compound, space group, case, method, computed electronic band gap [eV]
Zn4SSe2Te, I-42m, -, BEEF-vdW, 1.2
BaAgZn2Ga, Imm2, at 2 GPa, DFT-HSE06, 0.0